Simulation summary

Al(111) on La2SiO5(−101) (X1 oxyorthosilicate structure)
functional: r2SCAN+rVV10
equilibrium interfacial distance d0: 2.14 angstrom

Na(110)–TiO2-terminated cubic perovskite-structured BaTiO₃(001) interface
functional: r2SCAN+rVV10
equilibrium interfacial distance d0: 1.82 angstrom

Fe(110)–X2 oxyorthosilicate-structured Y₂SiO₅(001) interface
functional: r2SCAN+rVV10
equilibrium interfacial distance d0: 1.56 angstrom

NiAl(110)–GeO₂(100) (rutile type) interface
functional: r2SCAN+rVV10
equilibrium interfacial distance d0: 1.42 angstrom

Al(111)–rock salt-structured NaCl(110) interface
functional: r2SCAN+rVV10
equilibrium interfacial distance d0: 2.90 angstrom

Al(111)–TiO₂(101) (anatase type) interface
functional: r2SCAN+rVV10
equilibrium interfacial distance d0: 1.97 angstrom

Cu(111)–X1 oxyorthosilicate-structured La₂SiO₅(100) interface
functional: r2SCAN+rVV10
equilibrium interfacial distance d0: 2.21 angstrom

V(110) on MoN-ended MoN(11−20) (δ-MoN structure)
functional: r2SCAN+rVV10
equilibrium interfacial distance d0: 1.62 angstrom

Pt₃Sn(111)–molybdenum disilicide-structured WSi₂(001) interface
functional: r2SCAN+rVV10
equilibrium interfacial distance d0: 2.01 angstrom

Zr(0001) on B-ended Mo2B(001) (CuAl2 structure)
functional: r2SCAN+rVV10
equilibrium interfacial distance d0: 1.57 angstrom

Pt(111)–HfO₂(1̄11) (baddeleyite type) interface
functional: r2SCAN+rVV10
equilibrium interfacial distance d0: 1.66 angstrom

Pd(001)–ZrO₂(110) (polar orthorhombic hafnia type) interface
functional: r2SCAN+rVV10
equilibrium interfacial distance d0: 2.07 angstrom

Al(001) on MgO(110) (rock salt structure)
functional: r2SCAN+rVV10
equilibrium interfacial distance d0: 2.11 angstrom

Tl(0001)–X1 oxyorthosilicate-structured La₂SiO₅(100) interface
functional: r2SCAN+rVV10
equilibrium interfacial distance d0: 2.76 angstrom

Sn(100)–thortveitite-structured Sc₂Si₂O₇(111) interface
functional: r2SCAN+rVV10
equilibrium interfacial distance d0: 2.56 angstrom

TiN(001)–TiO2-terminated cubic perovskite-structured BaTiO₃(001) interface
functional: r2SCAN+rVV10
equilibrium interfacial distance d0: 1.86 angstrom